First-principles data

Compound; Space group; Functional; Result
cubic AsB; F-43m; DFT-PBEsol; highest zone-centre vibration of the computed cell 690.2 cm⁻¹
rhombohedral LuO6PdYZn; R3; DFT-HSE06; "highest zone-centre vibration of the computed cell 664.7 cm⁻¹; energy of mixing from Y2PdZnO6 and Lu2PdZnO6 in the R-3 structure 0.575 meV/atom"